We ran optB88-vdW on trigonal S1 Sn1 Te7 Zr3 in No. 156 and found that its average DOS within approximately ±0.4 eV of the Fermi level is 0.336 states/eV per atom.

When W3Ta8Mo in Immm is calculated with LDA (VWN), the average DOS within approximately ±0.4 eV of the Fermi level is 0.967 states/eV per atom.

When PdGaSn in F-43m is calculated with TM, the average DOS within approximately ±0.4 eV of the Fermi level is 0.356 states/eV per atom.

We ran optB86b-vdW on cubic Ag1 Pt3 Sb4 Yb4 in No. 215 (remark: doubtful) and found that its average DOS within approximately ±0.4 eV of the Fermi level is 0.547 states/eV per atom.

When orthorhombic Ca1 Cd1 Cu4 O6 in No. 25 (biaxially strained by -1.5% in the (100) plane) is calculated with PBEsol+D3(BJ), the average DOS within approximately ±0.4 eV of the Fermi level is 0.292 states/eV per atom.

We ran DFT-LDA on tetragonal Co2 Ga1 Nb1 in No. 139 and found that its average DOS within approximately ±0.4 eV of the Fermi level is 0.724 states/eV per atom, its spin polarization near the Fermi level is -5.29 % and its largest on-site spin moment is 0.889 Bohr magnetons.

We ran r2SCAN meta-GGA on tetragonal Pb1 Rh4 Si3 Sr4 in No. 107 and found that its average DOS within approximately ±0.4 eV of the Fermi level is 0.510 states/eV per atom.

When Sc4Au6CuAg in I4mm is calculated with HSE06 hybrid DFT, the average DOS within approximately ±0.4 eV of the Fermi level is 0.278 states/eV per atom.

When orthorhombic Al2 Ir6 Zn3 Zr1 in No. 71 (biaxially strained by +0.75% in the (100) plane) is calculated with HISS, the average DOS within approximately ±0.4 eV of the Fermi level is 0.162 states/eV per atom, the strain energy is 2.263 meV/atom and the mean in-plane stress (negative in compression) is 3.385 GPa.

When trigonal Ge1 Si4 Sn1 in No. 156 is calculated with r2SCAN meta-GGA, the average DOS within approximately ±0.4 eV of the Fermi level is 0.066 states/eV per atom, the polycrystalline shear modulus in the Voigt-Reuss-Hill approximation is 51.42 GPa, the Hill Young's modulus EH is 126.5 GPa, the single-crystal elastic constant C11 is 149.0 GPa, the single-crystal elastic constant C12 is 47.34 GPa and the single-crystal elastic constant C13 is 34.66 GPa.

When Mg7ZnSn4 in P-43m is calculated with HSE06 hybrid DFT, the average DOS within approximately ±0.4 eV of the Fermi level is 0.096 states/eV per atom, the polycrystalline shear modulus in the Voigt-Reuss-Hill approximation is 28.89 GPa, the Hill Young's modulus EH is 71.49 GPa, the single-crystal elastic constant C11 is 80.74 GPa, the single-crystal elastic constant C12 is 27.70 GPa and the single-crystal elastic constant C44 is 30.58 GPa.

We ran DFT (PBEsol) on orthorhombic Co2 Fe1 Ge8 Ni1 in No. 71 and found that its average DOS within approximately ±0.4 eV of the Fermi level is 0.491 states/eV per atom, its polycrystalline shear modulus in the Voigt-Reuss-Hill approximation is 48.96 GPa, its Hill Young's modulus EH is 129.1 GPa, its frequency of the highest optical mode at Γ in the computed cell is 357.2 cm⁻¹, its Poisson's ratio (Hill) is 0.319 and its longitudinal sound velocity vl (polycrystalline) is 5.185 km/s.